Simulation summary

DFT-PBEsol predicts that Cu substituting for Mg in Mg3NH3 (space group Pm-3m) (1 in 12) has a total spin magnetic moment of the cell of 0.999 Bohr magnetons and a max. atomic spin moment ms of 0.396 Bohr magnetons.
DFT-PBE gives the neutral Ga vacancy (next to 1 As and 3 P) in ordered Ga0.4Al0.6P0.4As0.6 (space group #8) (calculated in a cell of 30 atoms) (remark: doubtful: the moment doesn't fit the electron count, so bands are partly filled on this k-mesh) a total spin magnetic moment of the cell of 1.359 Bohr magnetons and a max. atomic spin moment ms of 0.154 Bohr magnetons.
DFT-PBEsol predicts that Sb substituting for Zr in HfZrO4 (space group C2/m) (16.7% Sb) has a total spin magnetic moment of the cell of 1 Bohr magnetons and a max. atomic spin moment ms of 0.480 Bohr magnetons.
revPBE predicts that a Mn dopant on a Zn site in ordered ZnS0.5Se0.5 (space group #115) (25% Mn doping) has a total spin magnetic moment of the cell of 5 Bohr magnetons and a max. atomic spin moment ms of 4.074 Bohr magnetons.
DFT-PBE predicts that a Ga dopant on a Si site in InO7ScSi2 (space group #5) (substituted fraction x = 1/6) has a total spin magnetic moment of the cell of 1 Bohr magnetons and a max. atomic spin moment ms of 0.361 Bohr magnetons.
DFT-PBEsol predicts that an Er dopant on a Ti site in O8Si3Ti (space group #10) (substituted fraction x = 1/4) (remark: doubtful) has a total spin magnetic moment of the cell of 3.803 Bohr magnetons and a max. atomic spin moment ms of 3.056 Bohr magnetons.
revPBE predicts that a neutral Ga vacancy in hexagonal InGaO3 (space group P63/mmc) (30-atom cell) has a total spin magnetic moment of the cell of 3 Bohr magnetons and a max. atomic spin moment ms of 0.531 Bohr magnetons.
DFT-PBEsol gives a vanadium dopant on a Mn site in rubidium manganese antimonide (RbMnSb) (space group #129) (biaxially strained by -1.5% in the ordered crystal's own (001) plane, 1 out of 8) a total spin magnetic moment of the cell of 2 Bohr magnetons and a max. atomic spin moment ms of 3.722 Bohr magnetons.
SCAN predicts that the neutral Li vacancy in a sheet of HLiO (calculated in a cell of 24 atoms) has a total spin magnetic moment of the cell of 1 Bohr magnetons and a max. atomic spin moment ms of 0.208 Bohr magnetons.
PBEsol+D3 gives the neutral Ga vacancy (site 3 of 3) in indium gallium aluminum nitride (InGa3Al2N6) (space group #8) (calculated in a cell of 36 atoms) a total spin magnetic moment of the cell of 3 Bohr magnetons and a max. atomic spin moment ms of 0.561 Bohr magnetons.
DFT-r2SCAN predicts that a Ta dopant on a Zr site in ordered PbZr0.5Ti0.5O3 (space group #107) (substituted fraction x = 1/4) (remark: doubtful: the moment doesn't fit the electron count, so bands are partly filled on this k-mesh) has a total spin magnetic moment of the cell of 0.734 Bohr magnetons and a max. atomic spin moment ms of 0.286 Bohr magnetons.
DFT-PBEsol gives a Cu dopant on an Ag site in silver chromium selenide (AgCrSe2) (space group #160) (substituted fraction x = 1/7) a total spin magnetic moment of the cell of 21 Bohr magnetons and a max. atomic spin moment ms of 2.936 Bohr magnetons.
DFT-r2SCAN gives a Ge dopant on an As site (site 1 of 5) in As5Ga3In3Sb (space group #156) (substituted fraction x = 1/20) (remark: doubtful: the moment doesn't fit the electron count, so bands are partly filled on this k-mesh) a total spin magnetic moment of the cell of 0.763 Bohr magnetons and a max. atomic spin moment ms of 0.061 Bohr magnetons.
DFT-PBEsol gives Te substituting for Cl in Sr2CrO4Cl (space group Pbcm) (1 in 4) a total spin magnetic moment of the cell of 3 Bohr magnetons and a max. atomic spin moment ms of 0.593 Bohr magnetons.
DFT-PBE predicts that a neutral Sr vacancy (6-fold site) in α-Sr3P2O8 (space group R-3m) (52-atom cell) has a total spin magnetic moment of the cell of 2 Bohr magnetons and a max. atomic spin moment ms of 0.112 Bohr magnetons.
DFT-r2SCAN gives a Bi dopant on a Ge site (site 2 of 2) in ordered Ge0.75Si0.25O2 (space group #5) (16.7% Bi doping) a total spin magnetic moment of the cell of 1 Bohr magnetons and a max. atomic spin moment ms of 0.271 Bohr magnetons.
DFT-PBEsol gives a neutral Hf vacancy (site 2 of 2) in GeHf3O8 (space group P-4m2) (24-atom cell) a total spin magnetic moment of the cell of 2 Bohr magnetons and a max. atomic spin moment ms of 0.469 Bohr magnetons.
DFT (LDA) gives N at a substitutional site in diamond cubic Si (space group #227) (substituted fraction x = 1/32) (remark: doubtful) a total spin magnetic moment of the cell of 0.321 Bohr magnetons and a max. atomic spin moment ms of 0.016 Bohr magnetons.
DFT-PBEsol predicts that a neutral B interstitial defect in manganese sulfide (MnS) (space group #166) (calculated in a cell of 28 atoms) has a total spin magnetic moment of the cell of 3 Bohr magnetons and a max. atomic spin moment ms of 3.841 Bohr magnetons.
DFT-PBE predicts that a S dopant on a Cl site in antiperovskite ClNa3O (substituted fraction x = 1/8) has a total spin magnetic moment of the cell of 1 Bohr magnetons and a max. atomic spin moment ms of 0.237 Bohr magnetons.
DFT-PBE gives the neutral Y vacancy (site 2 of 2) in ordered YTa0.5Nb0.5O4 (space group #5) (calculated in a cell of 24 atoms) a total spin magnetic moment of the cell of 3 Bohr magnetons and a max. atomic spin moment ms of 0.594 Bohr magnetons.
DFT-PBE predicts that neutral antisite Fe on the Sc sublattice in scandium ruthenium iron oxide (ScRuFe2O6) (space group #146) (calculated in a cell of 40 atoms) (remark: doubtful) has a total spin magnetic moment of the cell of 0.927 Bohr magnetons and a max. atomic spin moment ms of 3.466 Bohr magnetons.
DFT-PBE predicts that neutral antisite As on the Al sublattice (site 1 of 2) in AlAs2Ga2Sb (space group #8) (calculated in a cell of 36 atoms) (remark: doubtful) has a total spin magnetic moment of the cell of 0.200 Bohr magnetons and a max. atomic spin moment ms of 0.020 Bohr magnetons.
DFT-r2SCAN gives the neutral Hf vacancy in ordered Hf0.5Zr0.5S0.5Se1.5 (space group #156) (calculated in a cell of 24 atoms) (remark: doubtful: the moment doesn't fit the electron count, so bands are partly filled on this k-mesh) a total spin magnetic moment of the cell of 2.562 Bohr magnetons and a max. atomic spin moment ms of 0.286 Bohr magnetons.
rev-vdW-DF2 gives a P dopant on a S site in ordered WS0.5Se0.5Te (space group #156) (substituted fraction x = 1/4) (remark: doubtful: the moment doesn't fit the electron count, so bands are partly filled on this k-mesh) a total spin magnetic moment of the cell of 0.559 Bohr magnetons and a max. atomic spin moment ms of 0.068 Bohr magnetons.
HSEsol predicts that a P dopant on a Se site in ordered Hf0.5Zr0.5S1.5Se0.5 (space group #156) (substituted fraction x = 1/4) (remark: doubtful) has a total spin magnetic moment of the cell of 0.000 Bohr magnetons and a max. atomic spin moment ms of 0.000 Bohr magnetons.
DFT-PBE gives an In dopant on a Sn site in a sheet of BiSbSnTe4 (substituted fraction x = 1/4) (remark: doubtful: the moment doesn't fit the electron count, so bands are partly filled on this k-mesh) a total spin magnetic moment of the cell of 0.742 Bohr magnetons and a max. atomic spin moment ms of 0.083 Bohr magnetons.
DFT (LDA) gives a Sn dopant on a B site (site 1 of 2) in BN (space group #187) (substituted fraction x = 1/18) a total spin magnetic moment of the cell of 0.999 Bohr magnetons and a max. atomic spin moment ms of 0.227 Bohr magnetons.
DFT (LDA) predicts that the neutral N vacancy (site 1 of 8) in Ge2N8Si3Zr (space group #6) (calculated in a cell of 42 atoms) has a total spin magnetic moment of the cell of 0.999 Bohr magnetons and a max. atomic spin moment ms of 0.239 Bohr magnetons.
DFT-PBE gives a neutral Li interstitial defect in magnesium oxide (MgO) (space group #139) (biaxial ε∥ = -1.2% on (001), 32 atoms/cell) (remark: doubtful) a total spin magnetic moment of the cell of 0.282 Bohr magnetons and a max. atomic spin moment ms of 0.005 Bohr magnetons.
DFT (LDA) predicts that the neutral N vacancy (site 8 of 8) in ordered Ge0.5Si2.5N4 (space group #6) (calculated in a cell of 28 atoms) (remark: doubtful) has a total spin magnetic moment of the cell of 0.458 Bohr magnetons and a max. atomic spin moment ms of 0.201 Bohr magnetons.
DFT-PBE predicts that the neutral Al vacancy (site 2 of 2) in lutetium gallium aluminum oxide (LuGaAl2O6) (space group #146) (calculated in a cell of 40 atoms) has a total spin magnetic moment of the cell of 3 Bohr magnetons and a max. atomic spin moment ms of 0.362 Bohr magnetons.